{"formula": "TaNb₄VN₆", "sg": "P6̄, no. 174", "xc": "r2SCAN meta-GGA", "crystal density [g cm⁻³]": 8.578, "average nearest-neighbour interatomic distance [Å]": 2.072, "unit-cell parameter a [Å]": 5.178, "lattice constant c [Å]": 5.731, "mean nearest-neighbour (NN) distance of tantalum for a coordination number of 3 [Å]": 2.163, "mean nearest-neighbour (NN) distance of niobium for a coordination number of 3 [Å]": 2.090}
{"formula": "NiCu₂Al", "sg": "P3m1, no. 156", "xc": "EAM (force field)", "volume [Å3/atom]": 12.6}